Crystal; System; Theory; Remark; Result
gaseous InCpMe; name: (cyclopentadienyl)(methyl)indium; binary-encounter-Bethe (BEB) theory on G0W0 levels//ωB97X-D3(BJ); not checked against measurements; "Maxwellian-averaged ionization rate coefficient at an electron temperature of 2 eV 1.4e-15 m³/s; Maxwellian-averaged ionization rate coefficient at an electron temperature of 3 eV 7.8e-15 m³/s; Maxwellian-averaged ionization rate coefficient at an electron temperature of 5 eV 3.8e-14 m³/s; Maxwellian-averaged ionization rate coefficient at an electron temperature of 10 eV 1.6e-13 m³/s"
gaseous In(acac); name: (acetylacetonato)indium; binary-encounter-Bethe (BEB) theory on G0W0 levels//ωB97X-D3(BJ); not checked against measurements; "Maxwellian-averaged ionization rate coefficient at an electron temperature of 2 eV 7.5e-16 m³/s; Maxwellian-averaged ionization rate coefficient at an electron temperature of 3 eV 5e-15 m³/s; Maxwellian-averaged ionization rate coefficient at an electron temperature of 5 eV 2.9e-14 m³/s; Maxwellian-averaged ionization rate coefficient at an electron temperature of 10 eV 1.4e-13 m³/s"
gaseous Mo(EtCp)(CO); name: carbonyl(ethylcyclopentadienyl)molybdenum; binary-encounter-Bethe (BEB) theory on G0W0 levels//ωB97X-D3(BJ); not checked against measurements; "Maxwellian-averaged ionization rate coefficient at an electron temperature of 2 eV 2.7e-15 m³/s; Maxwellian-averaged ionization rate coefficient at an electron temperature of 3 eV 1.3e-14 m³/s; Maxwellian-averaged ionization rate coefficient at an electron temperature of 5 eV 5.8e-14 m³/s; Maxwellian-averaged ionization rate coefficient at an electron temperature of 10 eV 2.4e-13 m³/s"
gaseous As(SMe)3; name: tris(methanethiolato)arsine; binary-encounter-Bethe (BEB) theory on Hartree-Fock orbitals with an ωB97M-V threshold; not checked against measurements; "Maxwellian-averaged ionization rate coefficient at an electron temperature of 2 eV 1e-15 m³/s; Maxwellian-averaged ionization rate coefficient at an electron temperature of 3 eV 7.1e-15 m³/s; Maxwellian-averaged ionization rate coefficient at an electron temperature of 5 eV 4e-14 m³/s; Maxwellian-averaged ionization rate coefficient at an electron temperature of 10 eV 1.8e-13 m³/s"
gaseous MnCp(CO)(SMe2); name: carbonyl(cyclopentadienyl)(dimethyl sulfide)manganese; binary-encounter-Bethe (BEB) theory on G0W0 levels//ωB97X-D3(BJ); not checked against measurements; "Maxwellian-averaged ionization rate coefficient at an electron temperature of 2 eV 1.9e-15 m³/s; Maxwellian-averaged ionization rate coefficient at an electron temperature of 3 eV 1e-14 m³/s; Maxwellian-averaged ionization rate coefficient at an electron temperature of 5 eV 5e-14 m³/s; Maxwellian-averaged ionization rate coefficient at an electron temperature of 10 eV 2.3e-13 m³/s"
gaseous Ru(EtCp)Et(CO); name: carbonyl(ethyl)(ethylcyclopentadienyl)ruthenium; binary-encounter-Bethe (BEB) theory on G0W0 levels//ωB97X-D3(BJ); not checked against measurements; "Maxwellian-averaged ionization rate coefficient at an electron temperature of 2 eV 1.8e-15 m³/s; Maxwellian-averaged ionization rate coefficient at an electron temperature of 3 eV 1e-14 m³/s; Maxwellian-averaged ionization rate coefficient at an electron temperature of 5 eV 5.6e-14 m³/s; Maxwellian-averaged ionization rate coefficient at an electron temperature of 10 eV 2.6e-13 m³/s"
gaseous ScOF; name: fluorooxoscandium; binary-encounter-Bethe (BEB) theory on Hartree-Fock orbitals with an ωB97M-V threshold; not checked against measurements; "Maxwellian-averaged ionization rate coefficient at an electron temperature of 2 eV 1.6e-16 m³/s; Maxwellian-averaged ionization rate coefficient at an electron temperature of 3 eV 1.3e-15 m³/s; Maxwellian-averaged ionization rate coefficient at an electron temperature of 5 eV 8.3e-15 m³/s"
gaseous ZrH3Cl; name: chlorotrihydridozirconium; binary-encounter-Bethe (BEB) theory on G0W0 levels//ωB97X-D3(BJ); not checked against measurements; "Maxwellian-averaged ionization rate coefficient at an electron temperature of 2 eV 2.4e-16 m³/s; Maxwellian-averaged ionization rate coefficient at an electron temperature of 3 eV 2.3e-15 m³/s; Maxwellian-averaged ionization rate coefficient at an electron temperature of 5 eV 1.5e-14 m³/s; Maxwellian-averaged ionization rate coefficient at an electron temperature of 10 eV 7.6e-14 m³/s"
gaseous MoCl4(NEt2); name: tetrachloro(diethylamido)molybdenum; binary-encounter-Bethe (BEB) theory on G0W0 levels//ωB97X-D3(BJ); not checked against measurements; "Maxwellian-averaged ionization rate coefficient at an electron temperature of 2 eV 8.2e-16 m³/s; Maxwellian-averaged ionization rate coefficient at an electron temperature of 3 eV 6.9e-15 m³/s; Maxwellian-averaged ionization rate coefficient at an electron temperature of 5 eV 4.6e-14 m³/s; Maxwellian-averaged ionization rate coefficient at an electron temperature of 10 eV 2.4e-13 m³/s"
gaseous Ta(SiMe3)Cl4; name: tetrachloro(trimethylsilyl)tantalum; binary-encounter-Bethe (BEB) theory on G0W0 levels//ωB97X-D3(BJ); not checked against measurements; "Maxwellian-averaged ionization rate coefficient at an electron temperature of 2 eV 7.1e-16 m³/s; Maxwellian-averaged ionization rate coefficient at an electron temperature of 3 eV 6.3e-15 m³/s; Maxwellian-averaged ionization rate coefficient at an electron temperature of 5 eV 4.4e-14 m³/s; Maxwellian-averaged ionization rate coefficient at an electron temperature of 10 eV 2.3e-13 m³/s"
gaseous NbCl5(SMe2); name: pentachloro(dimethyl sulfide)niobium; binary-encounter-Bethe (BEB) theory on Hartree-Fock orbitals with an ωB97M-V threshold; not checked against measurements; "Maxwellian-averaged ionization rate coefficient at an electron temperature of 2 eV 4.3e-16 m³/s; Maxwellian-averaged ionization rate coefficient at an electron temperature of 3 eV 4.3e-15 m³/s; Maxwellian-averaged ionization rate coefficient at an electron temperature of 5 eV 3.2e-14 m³/s; Maxwellian-averaged ionization rate coefficient at an electron temperature of 10 eV 1.8e-13 m³/s"
gaseous SOBr; name: bromooxosulfur; binary-encounter-Bethe (BEB) theory on G0W0 levels//ωB97X-D3(BJ); not checked against measurements; "Maxwellian-averaged ionization rate coefficient at an electron temperature of 2 eV 2e-16 m³/s; Maxwellian-averaged ionization rate coefficient at an electron temperature of 3 eV 1.8e-15 m³/s; Maxwellian-averaged ionization rate coefficient at an electron temperature of 5 eV 1.2e-14 m³/s; Maxwellian-averaged ionization rate coefficient at an electron temperature of 10 eV 6.1e-14 m³/s"
gaseous Co(EtCp)F; name: (ethylcyclopentadienyl)fluorocobalt; binary-encounter-Bethe (BEB) theory on G0W0 levels//ωB97X-D3(BJ); not checked against measurements; "Maxwellian-averaged ionization rate coefficient at an electron temperature of 2 eV 5.1e-16 m³/s; Maxwellian-averaged ionization rate coefficient at an electron temperature of 3 eV 3.9e-15 m³/s; Maxwellian-averaged ionization rate coefficient at an electron temperature of 5 eV 2.5e-14 m³/s; Maxwellian-averaged ionization rate coefficient at an electron temperature of 10 eV 1.3e-13 m³/s"
gaseous VO(NH2)2; name: diamidooxovanadium; binary-encounter-Bethe (BEB) theory on Hartree-Fock orbitals with an ωB97M-V threshold; "not checked against measurements; its ionization threshold is unsure"; "Maxwellian-averaged ionization rate coefficient at an electron temperature of 2 eV 2.2e-16 m³/s; Maxwellian-averaged ionization rate coefficient at an electron temperature of 3 eV 1.7e-15 m³/s"
gaseous AsH2Cl; name: chloroarsine; binary-encounter-Bethe (BEB) theory on G0W0 levels//ωB97X-D3(BJ); not checked against measurements; "Maxwellian-averaged ionization rate coefficient at an electron temperature of 2 eV 2.2e-16 m³/s; Maxwellian-averaged ionization rate coefficient at an electron temperature of 3 eV 1.9e-15 m³/s; Maxwellian-averaged ionization rate coefficient at an electron temperature of 5 eV 1.3e-14 m³/s; Maxwellian-averaged ionization rate coefficient at an electron temperature of 10 eV 6.5e-14 m³/s"
gaseous InH2(OEt); name: ethoxodihydridoindium; binary-encounter-Bethe (BEB) theory on Hartree-Fock orbitals with an ωB97M-V threshold; not checked against measurements; "Maxwellian-averaged ionization rate coefficient at an electron temperature of 2 eV 2.5e-16 m³/s; Maxwellian-averaged ionization rate coefficient at an electron temperature of 3 eV 2.1e-15 m³/s; Maxwellian-averaged ionization rate coefficient at an electron temperature of 5 eV 1.4e-14 m³/s"
gaseous GeCl; name: chlorogermylidyne radical; binary-encounter-Bethe (BEB) theory on G0W0 levels//ωB97X-D3(BJ); not checked against measurements; "Maxwellian-averaged ionization rate coefficient at an electron temperature of 2 eV 6.3e-16 m³/s; Maxwellian-averaged ionization rate coefficient at an electron temperature of 3 eV 3.5e-15 m³/s; Maxwellian-averaged ionization rate coefficient at an electron temperature of 5 eV 1.7e-14 m³/s; Maxwellian-averaged ionization rate coefficient at an electron temperature of 10 eV 7e-14 m³/s"
gaseous Ni(PMe3); name: (trimethylphosphine)nickel; binary-encounter-Bethe (BEB) theory on Hartree-Fock orbitals with an ωB97M-V threshold; "not checked against measurements; its ionization threshold is unsure; a ground state's spin is unsure"; "Maxwellian-averaged ionization rate coefficient at an electron temperature of 2 eV 2.9e-15 m³/s; Maxwellian-averaged ionization rate coefficient at an electron temperature of 3 eV 1.1e-14 m³/s; Maxwellian-averaged ionization rate coefficient at an electron temperature of 5 eV 3.7e-14 m³/s; Maxwellian-averaged ionization rate coefficient at an electron temperature of 10 eV 1.4e-13 m³/s"
gaseous B(OEt)3; name: triethoxyborane (TEB); binary-encounter-Bethe (BEB) theory on G0W0 levels//ωB97X-D3(BJ); not checked against measurements; "Maxwellian-averaged ionization rate coefficient at an electron temperature of 2 eV 3.2e-16 m³/s; Maxwellian-averaged ionization rate coefficient at an electron temperature of 3 eV 3.3e-15 m³/s; Maxwellian-averaged ionization rate coefficient at an electron temperature of 5 eV 2.5e-14 m³/s; Maxwellian-averaged ionization rate coefficient at an electron temperature of 10 eV 1.5e-13 m³/s"
gaseous WH2Cl2; name: dichlorodihydridotungsten; binary-encounter-Bethe (BEB) theory on G0W0 levels//ωB97X-D3(BJ); not checked against measurements; "Maxwellian-averaged ionization rate coefficient at an electron temperature of 2 eV 3.9e-16 m³/s; Maxwellian-averaged ionization rate coefficient at an electron temperature of 3 eV 3.1e-15 m³/s; Maxwellian-averaged ionization rate coefficient at an electron temperature of 5 eV 2e-14 m³/s; Maxwellian-averaged ionization rate coefficient at an electron temperature of 10 eV 9.9e-14 m³/s"
gaseous SiF3(iPr-amd); name: (N,N'-diisopropylacetamidinato)trifluorosilane; binary-encounter-Bethe (BEB) theory on G0W0 levels//ωB97X-D3(BJ); not checked against measurements; "Maxwellian-averaged ionization rate coefficient at an electron temperature of 2 eV 4.2e-16 m³/s; Maxwellian-averaged ionization rate coefficient at an electron temperature of 3 eV 4e-15 m³/s; Maxwellian-averaged ionization rate coefficient at an electron temperature of 5 eV 3e-14 m³/s; Maxwellian-averaged ionization rate coefficient at an electron temperature of 10 eV 1.8e-13 m³/s"
gaseous InOI; name: iodooxoindium; binary-encounter-Bethe (BEB) theory on G0W0 levels//ωB97X-D3(BJ); not checked against measurements; "Maxwellian-averaged ionization rate coefficient at an electron temperature of 2 eV 4.5e-16 m³/s; Maxwellian-averaged ionization rate coefficient at an electron temperature of 3 eV 3.3e-15 m³/s; Maxwellian-averaged ionization rate coefficient at an electron temperature of 5 eV 1.9e-14 m³/s; Maxwellian-averaged ionization rate coefficient at an electron temperature of 10 eV 8.8e-14 m³/s"
gaseous W(CO)5(N2); name: pentacarbonyl(dinitrogen)tungsten; binary-encounter-Bethe (BEB) theory on G0W0 levels//ωB97X-D3(BJ); not checked against measurements; "Maxwellian-averaged ionization rate coefficient at an electron temperature of 2 eV 1.1e-15 m³/s; Maxwellian-averaged ionization rate coefficient at an electron temperature of 3 eV 6.2e-15 m³/s; Maxwellian-averaged ionization rate coefficient at an electron temperature of 5 eV 3.2e-14 m³/s; Maxwellian-averaged ionization rate coefficient at an electron temperature of 10 eV 1.6e-13 m³/s"
gaseous GeH3Me; name: methylgermane; binary-encounter-Bethe (BEB) theory on G0W0 levels//ωB97X-D3(BJ); not checked against measurements; "Maxwellian-averaged ionization rate coefficient at an electron temperature of 2 eV 1.5e-16 m³/s; Maxwellian-averaged ionization rate coefficient at an electron temperature of 3 eV 1.5e-15 m³/s; Maxwellian-averaged ionization rate coefficient at an electron temperature of 5 eV 1.1e-14 m³/s; Maxwellian-averaged ionization rate coefficient at an electron temperature of 10 eV 5.9e-14 m³/s"